Crystal & Functional & Remark & Seebeck coefficient (300 K) [μV K⁻¹] \\
\hline
amorphous Ni$_{41}$Cu$_{24}$Al$_{23}$P$_{12}$ alloy (at.%) & r²SCAN & a learned potential made the glass; not converged & 1.6 \\
amorphous Cu51La49 & r²SCAN & a learned potential made the glass; not converged & 1.1 \\
amorphous W$_{71}$Ni$_{29}$ alloy (at.%) & r²SCAN & a learned potential made the glass; some cells are partly ordered; not converged & 2.9 \\
amorphous Zr$_{51}$La$_{20}$Ta$_{19}$Cu$_{10}$ alloy (at.%) & r²SCAN & a learned potential made the glass; the alloy has partly unmixed; not converged & 0.1 \\